Relaxed structures from a DFT study of the etch step O2(g) → 2 O (each on 1 Ti) (O2 breaking its O-O bond) on bare TiN(100)

They can include metastable forms and reference structures, such as a clean host or a free molecule. Learned potentials proposed many of the starting structures, and made any amorphous part.

A slab (N52O2Ti52), relaxed in r2SCAN+rVV10 with the first 52 atoms held:
106
Lattice="10.77 0 0 0 10.77 0 0 0 22.5" pbc="T T F"
N 0 0 6
Ti 2.071 0.414 6
N 4.142 0.828 6
Ti 6.213 1.243 6
N 8.285 1.657 6
Ti 10.356 2.071 6
N 1.657 2.485 6
Ti 3.728 2.9 6
N 5.799 3.314 6
Ti 7.87 3.728 6
N 9.941 4.142 6
Ti 1.243 4.557 6
N 3.314 4.971 6
Ti 5.385 5.385 6
N 7.456 5.799 6
Ti 9.527 6.213 6
N 0.828 6.628 6
Ti 2.9 7.042 6
N 4.971 7.456 6
Ti 7.042 7.87 6
N 9.113 8.285 6
Ti 0.414 8.699 6
N 2.485 9.113 6
Ti 4.557 9.527 6
N 6.628 9.941 6
Ti 8.699 10.356 6
Ti 0 0 8.112
N 2.071 0.414 8.112
Ti 4.142 0.828 8.112
N 6.213 1.243 8.112
Ti 8.285 1.657 8.112
N 10.356 2.071 8.112
Ti 1.657 2.485 8.112
N 3.728 2.9 8.112
Ti 5.799 3.314 8.112
N 7.87 3.728 8.112
Ti 9.941 4.142 8.112
N 1.243 4.557 8.112
Ti 3.314 4.971 8.112
N 5.385 5.385 8.112
Ti 7.456 5.799 8.112
N 9.527 6.213 8.112
Ti 0.828 6.628 8.112
N 2.9 7.042 8.112
Ti 4.971 7.456 8.112
N 7.042 7.87 8.112
Ti 9.113 8.285 8.112
N 0.414 8.699 8.112
Ti 2.485 9.113 8.112
N 4.557 9.527 8.112
Ti 6.628 9.941 8.112
N 8.699 10.356 8.112
Ti 2.049 0.41 10.228
N 4.136 0.826 10.243
Ti 6.212 1.246 10.231
N 8.284 1.658 10.24
Ti 10.359 2.046 10.228
N 1.655 2.48 10.247
Ti 3.726 2.896 10.232
N 5.8 3.317 10.241
Ti 7.873 3.741 10.227
N 9.942 4.142 10.248
Ti 1.241 4.544 10.228
N 3.314 4.968 10.241
Ti 5.388 5.388 10.232
N 7.459 5.805 10.247
Ti 9.524 6.238 10.226
N 0.829 6.627 10.241
Ti 2.9 7.039 10.231
N 4.977 7.459 10.243
Ti 7.065 7.875 10.228
Ti 0.392 8.715 10.203
N 2.483 9.111 10.239
Ti 4.557 9.528 10.22
N 6.631 9.944 10.239
Ti 8.722 10.34 10.204
N 9.115 8.286 10.284
N -0.001 10.769 10.283
Ti 4.15 0.827 12.237
Ti 8.279 1.667 12.229
Ti 1.647 2.47 12.245
Ti 5.801 3.317 12.238
Ti 9.941 4.144 12.237
Ti 3.311 4.968 12.238
Ti 7.466 5.813 12.246
Ti 0.835 6.619 12.228
Ti 4.964 7.458 12.237
N 0.46 8.669 12.246
Ti 2.494 9.112 12.227
Ti 6.62 9.943 12.227
N 8.654 10.386 12.246
N 2.068 0.405 12.389
N 6.21 1.247 12.39
N 10.347 2.067 12.391
N 3.727 2.897 12.39
N 7.871 3.736 12.388
N 1.243 4.548 12.387
N 5.387 5.388 12.39
N 9.536 6.218 12.392
N 2.904 7.038 12.39
N 7.045 7.88 12.389
N 4.557 9.527 12.385
Ti 9.136 8.317 12.514
Ti 10.746 10.735 12.513
O 9.551 8.938 14.273
O 10.333 10.115 14.273

A slab (N52O2Ti52), relaxed in r2SCAN+rVV10 with the first 52 atoms held:
106
Lattice="10.77 0 0 0 10.77 0 0 0 22.5" pbc="T T F"
N 0 0 6
Ti 2.071 0.414 6
N 4.142 0.828 6
Ti 6.213 1.243 6
N 8.285 1.657 6
Ti 10.356 2.071 6
N 1.657 2.485 6
Ti 3.728 2.9 6
N 5.799 3.314 6
Ti 7.87 3.728 6
N 9.941 4.142 6
Ti 1.243 4.557 6
N 3.314 4.971 6
Ti 5.385 5.385 6
N 7.456 5.799 6
Ti 9.527 6.213 6
N 0.828 6.628 6
Ti 2.9 7.042 6
N 4.971 7.456 6
Ti 7.042 7.87 6
N 9.113 8.285 6
Ti 0.414 8.699 6
N 2.485 9.113 6
Ti 4.557 9.527 6
N 6.628 9.941 6
Ti 8.699 10.356 6
Ti 0 0 8.112
N 2.071 0.414 8.112
Ti 4.142 0.828 8.112
N 6.213 1.243 8.112
Ti 8.285 1.657 8.112
N 10.356 2.071 8.112
Ti 1.657 2.485 8.112
N 3.728 2.9 8.112
Ti 5.799 3.314 8.112
N 7.87 3.728 8.112
Ti 9.941 4.142 8.112
N 1.243 4.557 8.112
Ti 3.314 4.971 8.112
N 5.385 5.385 8.112
Ti 7.456 5.799 8.112
N 9.527 6.213 8.112
Ti 0.828 6.628 8.112
N 2.9 7.042 8.112
Ti 4.971 7.456 8.112
N 7.042 7.87 8.112
Ti 9.113 8.285 8.112
N 0.414 8.699 8.112
Ti 2.485 9.113 8.112
N 4.557 9.527 8.112
Ti 6.628 9.941 8.112
N 8.699 10.356 8.112
Ti 2.072 0.41 10.231
N 4.143 0.826 10.242
Ti 6.214 1.245 10.23
N 8.285 1.654 10.245
Ti 10.355 2.059 10.226
N 1.656 2.483 10.241
Ti 3.728 2.899 10.228
N 5.8 3.317 10.241
Ti 7.87 3.74 10.225
N 9.941 4.145 10.245
Ti 1.243 4.555 10.23
N 3.313 4.972 10.242
Ti 5.385 5.39 10.232
N 7.457 5.804 10.244
Ti 9.521 6.253 10.221
N 0.826 6.627 10.244
Ti 2.891 7.044 10.232
Ti 7.086 7.878 10.233
Ti 0.37 8.69 10.232
Ti 4.565 9.524 10.231
N 6.631 9.942 10.244
Ti 8.706 10.316 10.222
N 0 10.766 10.244
N 4.979 7.459 10.251
N 9.113 8.285 10.256
N 2.478 9.11 10.25
Ti 10.76 0.001 12.24
Ti 4.141 0.825 12.239
Ti 8.28 1.677 12.234
Ti 1.656 2.483 12.238
Ti 5.8 3.316 12.238
Ti 9.945 4.123 12.234
Ti 3.315 4.973 12.239
Ti 7.467 5.798 12.24
Ti 0.822 6.623 12.24
Ti 4.952 7.454 12.242
Ti 2.501 9.115 12.242
Ti 6.635 9.947 12.24
N 9.535 6.178 12.303
N 0.404 8.696 12.349
N 8.69 10.391 12.302
N 2.07 0.408 12.389
N 6.217 1.246 12.389
N 10.353 2.066 12.388
N 3.728 2.9 12.387
N 7.873 3.733 12.388
N 1.239 4.552 12.388
N 5.385 5.391 12.39
N 2.896 7.045 12.392
N 7.053 7.873 12.354
N 4.56 9.524 12.393
Ti 9.116 8.285 12.811
O 9.277 7.585 14.524
O 8.996 8.996 14.523
